r2SCAN predicts that IrLa2O6 in P2_1/c has an E_f of -2.48 eV/atom.
r2SCAN gives an ordered Ba0.5Sr0.5SbO3(2-1-13) slab in R3 a specific surface energy of 0.36 J/m^2.